| crystal | symmetry | functional | remark | result | measured |
|---|---|---|---|---|---|
| ScVBO₄ | No. 62 | DFT-r2SCAN | - | ΔEf -3.00 eV per atom | - |
| iron oxyfluoride | No. 14 | r2SCAN+U | - | highest magnetic moment on any atom 3.84 Bohr magnetons; μ_0M_s 0.00 T; energy of the lowest non-ferromagnetic order relative to the ferromagnetic state -246 meV per magnetic atom | FeOF (tetragonal, P42/mnm): ordered moment 4.8 μB (for Fe, neutron diffraction) |
| MgFe3Co3P4 | P-6m2 | DFT-r2SCAN | - | density 6.51 g/cm³; formation energy ΔEcp relative to the most competing phases 71 meV atom⁻¹; E_coh per atom 4.37 eV per atom; total density of states (TDOS) at EF 0.48 per eV per atom | - |
| Ca₃Gd₂Nb₅N₁₀ | No. 166 | DFT-r2SCAN | - | volume 12.3 A^3/atom | - |
| Bi₂Ge₂Po₂Te₃ | No. 156 | r2SCAN+D4 | - | volume 32.3 A^3/atom | - |
| cesium trifluoride | No. 58 | DFT-r2SCAN | - | ΔEf -1.55 eV per atom | - |
| zirconium trisulfide | No. 11 | DFT-HSE06 | - | calculated Eg (direct) 2.06 eV | smallest direct gap 2.57 eV (ZrSe3 type, single crystal, E perpendicular to b, optical absorption) |
| NaPdZr₂F₁₁ | No. 12 | DFT-r2SCAN | - | net magnetization 0.13 Bohr magnetons per atom | - |
| Na2LiDyCl6 | R3 | r2SCAN+rVV10 | - | density 2.90 g/cm³; formation energy ΔEcp relative to the most competing phases 16 meV atom⁻¹ | - |
| BiCdO2Cl | I4mm | HSE06+D3 | - | calculated bandgap energy 2.54 eV | - |
| Pd3Pb2As | Cmc21 | DFT-r2SCAN | - | ΔEf -0.36 eV per atom | - |
| Nb3S4 | P63/m | r2SCAN+rVV10 | - | ΔEf -1.31 eV per atom | - |
| Cs₂NiO₃ | No. 12 | r2SCAN+rVV10 | - | net magnetization 0.00 Bohr magnetons per atom | - |
| MnThBr6 | R3 | r2SCAN+U+rVV10 | the magnetic order is undecided | net magnetization 0.00 Bohr magnetons per atom | - |
| SrOs₂O₆ | No. 155 | DFT-r2SCAN | - | density 8.25 g/cm³; formation energy ΔEcp relative to the most competing phases 88 meV atom⁻¹; E_coh per atom 5.50 eV per atom | - |
| Lu2S3 | Pnma | r2SCAN+rVV10 | - | net magnetization 0.00 Bohr magnetons per atom | - |